formula, system, method, remark, result
amorphous In-Ga-Zn oxide (In:Ga:Zn = 3:1:2), "O atom (bonded to 1 In, 1 Ga and 1 Zn; 3.26 Å from the defect) at an O vacancy (charge 0; the missing O was bonded to 4 In; nearest metals In at 1.7 Å, In at 2.1 Å, In at 2.2 Å, In at 2.4 Å and Ga at 3.4 Å)", r²SCAN, not checked against measurements; a learned potential made the glass; includes a lasting rearrangement of the glass; with the core hole its sign may differ, initial-state O 1s binding-energy shift (relative to its element's mean in the defect-free film) -0.03 eV; initial-state O 1s binding-energy shift (relative to the same atom without the defect) 0.12 eV
a-InGaZnO (In:Ga:Zn = 1:2:1), "O atom (bonded to 2 In and 1 Ga; 2.76 Å from the defect) at an O vacancy (charge 0; the missing O was bonded to 1 In, 1 Ga and 1 Zn; nearest metals Ga at 1.6 Å, Zn at 1.8 Å, In at 2.0 Å, Zn at 3.4 Å and Ga at 3.5 Å)", r²SCAN, not checked against measurements; a learned potential made the glass; with the core hole its sign may differ, initial-state O 1s binding-energy shift (relative to its element's mean in the defect-free film) -0.46 eV; initial-state O 1s binding-energy shift (relative to the same atom without the defect) -0.07 eV
amorphous In-Zn oxide (In:Zn = 1:3), "O atom (bonded to 4 Zn; 3.16 Å from the defect) at interstitial H (charge -1; as a hydroxyl; nearest metals Zn at 2.4 Å, In at 2.5 Å, Zn at 2.6 Å, In at 2.6 Å and Zn at 2.8 Å)", r²SCAN, "not checked against measurements; a learned potential made the glass; metals trap two of the electrons, and in HSE06 such forms are almost never as stable as charge +1; includes a lasting rearrangement of the glass; without the cell's charged background, about 0.2 eV higher per unit of positive charge; with the core hole its sign may differ", initial-state O 1s binding-energy shift (relative to its element's mean in the defect-free film) 0.31 eV; initial-state O 1s binding-energy shift (relative to the same atom without the defect) -0.11 eV
amorphous InGaZnO4, "O atom (bonded to 3 In and 1 Ga; 2.80 Å from the defect) at interstitial H (charge -1; as H on metal; nearest metals In at 1.7 Å, Ga at 1.9 Å, Ga at 2.9 Å, In at 3.4 Å and In at 3.5 Å)", r²SCAN, "not checked against measurements; a learned potential made the glass; usually not the lowest form at this charge; without the cell's charged background, about 0.2 eV higher per unit of positive charge; with the core hole its sign may differ", initial-state O 1s binding-energy shift (relative to its element's mean in the defect-free film) 0.32 eV; initial-state O 1s binding-energy shift (relative to the same atom without the defect) 0.12 eV
amorphous indium gallium oxide with an atomic In:Ga ratio of 3:1, "O atom (bonded to 4 In; 3.85 Å from the defect) at interstitial H (charge -1; as a hydroxyl; nearest metals In at 2.6 Å, In at 2.6 Å, In at 3.2 Å, Ga at 3.2 Å and In at 3.3 Å)", r²SCAN, "not checked against measurements; a learned potential made the glass; it may ionize in a larger cell; metals trap two of the electrons, and in HSE06 such forms are almost never as stable as charge +1; without the cell's charged background, about 0.2 eV higher per unit of positive charge; with the core hole its sign may differ", initial-state O 1s binding-energy shift (relative to its element's mean in the defect-free film) -0.23 eV; initial-state O 1s binding-energy shift (relative to the same atom without the defect) -0.01 eV
a-InGaZnO (In:Ga:Zn = 1:3:6), "O atom (bonded to 1 In and 2 Zn; 3.28 Å from the defect) at an O vacancy holding one H (charge +1; as H on metal; the missing O was bonded to 1 In, 2 Ga and 1 Zn; nearest metals Ga at 1.8 Å, Zn at 1.9 Å, In at 2.6 Å, Ga at 2.9 Å and Ga at 3.3 Å)", r²SCAN, "not checked against measurements; a learned potential made the glass; includes a lasting rearrangement of the glass; without the cell's charged background, about 0.2 eV higher per unit of positive charge; with the core hole its sign may differ", initial-state O 1s binding-energy shift (relative to its element's mean in the defect-free film) -0.42 eV; initial-state O 1s binding-energy shift (relative to the same atom without the defect) 0.02 eV
amorphous In-Ga-Zn oxide (In:Ga:Zn = 2:1:3), "O atom (bonded to 1 Ga and 2 Zn; 2.78 Å from the defect) at an O vacancy (charge +2; the missing O was bonded to 2 In, 1 Ga and 1 Zn; nearest metals In at 2.4 Å, In at 2.5 Å, Zn at 2.6 Å, Ga at 2.8 Å and Zn at 2.9 Å)", r²SCAN, "not checked against measurements; a learned potential made the glass; without the cell's charged background, about 0.2 eV higher per unit of positive charge; with the core hole its sign may differ", initial-state O 1s binding-energy shift (relative to its element's mean in the defect-free film) -0.78 eV; initial-state O 1s binding-energy shift (relative to the same atom without the defect) 0.53 eV
a-InGaZnO (In:Ga:Zn = 4:2:3), "O atom (bonded to 3 In and 1 Ga; 3.25 Å from the defect) at interstitial H (charge -1; as a hydroxyl; nearest metals Ga at 2.4 Å, Zn at 2.5 Å, Ga at 2.8 Å, Ga at 2.9 Å and In at 3.0 Å)", r²SCAN, "not checked against measurements; a learned potential made the glass; it may ionize in a larger cell; metals trap two of the electrons, and in HSE06 such forms are almost never as stable as charge +1; includes a lasting rearrangement of the glass; without the cell's charged background, about 0.2 eV higher per unit of positive charge; with the core hole its sign may differ", initial-state O 1s binding-energy shift (relative to its element's mean in the defect-free film) 0.50 eV; initial-state O 1s binding-energy shift (relative to the same atom without the defect) 0.08 eV
a-InGaZnO (In:Ga:Zn = 2:1:2), "O atom (bonded to 2 In and 1 Zn; 2.96 Å from the defect) at an O vacancy holding one H (charge -1; as H on metal; the missing O was bonded to 3 In and 1 Ga; nearest metals Ga at 1.6 Å, In at 2.2 Å, In at 2.4 Å, In at 2.5 Å and Ga at 3.4 Å)", r²SCAN, "not checked against measurements; a learned potential made the glass; it may ionize in a larger cell; metals trap two of the electrons, and in HSE06 such forms are almost never as stable as charge +1; includes a lasting rearrangement of the glass; without the cell's charged background, about 0.2 eV higher per unit of positive charge; with the core hole its sign may differ", initial-state O 1s binding-energy shift (relative to its element's mean in the defect-free film) -0.49 eV; initial-state O 1s binding-energy shift (relative to the same atom without the defect) 0.14 eV
a-InGaZnO (In:Ga:Zn = 4:1:1), "O atom (bonded to 2 In and 1 Ga; 2.85 Å from the defect) at an O vacancy holding one H (charge +1; as H on metal; the missing O was bonded to 1 In and 2 Ga; nearest metals Ga at 1.8 Å, In at 2.3 Å, Ga at 2.7 Å, In at 3.6 Å and In at 3.6 Å)", r²SCAN, "not checked against measurements; a learned potential made the glass; without the cell's charged background, about 0.2 eV higher per unit of positive charge; with the core hole its sign may differ", initial-state O 1s binding-energy shift (relative to its element's mean in the defect-free film) -0.33 eV; initial-state O 1s binding-energy shift (relative to the same atom without the defect) 0.11 eV
a-InGaZnO (In:Ga:Zn = 1:3:2), "O atom (bonded to 1 In and 2 Ga; 3.30 Å from the defect) at an O vacancy holding one H (charge +1; as H on metal; the missing O was bonded to 2 In, 1 Ga and 1 Zn; nearest metals Ga at 1.7 Å, In at 2.1 Å, In at 2.6 Å, Zn at 2.6 Å and Ga at 3.7 Å)", r²SCAN, "not checked against measurements; a learned potential made the glass; without the cell's charged background, about 0.2 eV higher per unit of positive charge; with the core hole its sign may differ", initial-state O 1s binding-energy shift (relative to its element's mean in the defect-free film) -0.25 eV; initial-state O 1s binding-energy shift (relative to the same atom without the defect) 0.08 eV
a-InGaZnO (In:Ga:Zn = 1:1:4), "O atom (neighbours Zn at 1.92 Å (which has 4 O), Zn at 1.96 Å (4 O), Zn at 1.97 Å (4 O), Zn at 2.03 Å (4 O)), quenched sample no. 4, free of defects", r²SCAN, not checked against measurements; a learned potential made the glass, initial-state O 1s binding-energy shift (relative to its element's mean in the defect-free film) -0.41 eV
amorphous indium gallium oxide with an atomic In:Ga ratio of 1:1, "O atom (bonded to 3 In and 1 Ga; 3.15 Å from the defect) at an O vacancy (charge +2; the missing O was bonded to 1 In and 2 Ga; nearest metals Ga at 1.9 Å, In at 2.5 Å, Ga at 2.7 Å, In at 3.4 Å and Ga at 3.5 Å)", r²SCAN, "not checked against measurements; a learned potential made the glass; includes a lasting rearrangement of the glass; without the cell's charged background, about 0.2 eV higher per unit of positive charge; with the core hole its sign may differ", initial-state O 1s binding-energy shift (relative to its element's mean in the defect-free film) 0.64 eV; initial-state O 1s binding-energy shift (relative to the same atom without the defect) -0.17 eV
amorphous In-Ga-Zn oxide (In:Ga:Zn = 5:1:3), "O atom (bonded to 3 In; 1.74 Å from the defect) at interstitial H (charge +1; as a hydroxyl; nearest metals Zn at 2.4 Å, In at 2.5 Å, In at 2.8 Å, In at 3.0 Å and In at 3.1 Å)", r²SCAN, "not checked against measurements; a learned potential made the glass; without the cell's charged background, about 0.2 eV higher per unit of positive charge; with the core hole its sign may differ", initial-state O 1s binding-energy shift (relative to its element's mean in the defect-free film) -0.24 eV; initial-state O 1s binding-energy shift (relative to the same atom without the defect) 0.29 eV
amorphous In-Ga-Zn oxide (In:Ga:Zn = 5:1:6), "O atom (bonded to 2 In and 2 Zn; to 1 In and 2 Zn without the defect; 2.80 Å from the defect) at interstitial H (charge -1; as H on metal; nearest metals In at 1.8 Å, Zn at 2.2 Å, Zn at 2.5 Å, Zn at 3.2 Å and In at 3.3 Å)", r²SCAN, "not checked against measurements; a learned potential made the glass; usually not the lowest form at this charge; without the cell's charged background, about 0.2 eV higher per unit of positive charge; with the core hole its sign may differ", initial-state O 1s binding-energy shift (relative to its element's mean in the defect-free film) 0.15 eV; initial-state O 1s binding-energy shift (relative to the same atom without the defect) 0.33 eV
amorphous indium gallium oxide with an atomic In:Ga ratio of 1:2, "O atom (bonded to 2 In and 1 Ga; 2.77 Å from the defect) at interstitial H (charge +1; as a hydroxyl; nearest metals Ga at 2.3 Å, In at 2.5 Å, In at 2.5 Å, Ga at 2.7 Å and Ga at 2.9 Å)", r²SCAN, "not checked against measurements; a learned potential made the glass; without the cell's charged background, about 0.2 eV higher per unit of positive charge; with the core hole its sign may differ", initial-state O 1s binding-energy shift (relative to its element's mean in the defect-free film) -0.40 eV; initial-state O 1s binding-energy shift (relative to the same atom without the defect) 0.17 eV